DFT results

When fcc aluminum is calculated with mTASK, the D(E) averaged from about 0.2 eV below to about 0.2 eV above EF is 0.280 states/eV per atom and the mean Fermi velocity ⟨vF⟩ is 17.33 10⁵ m/s.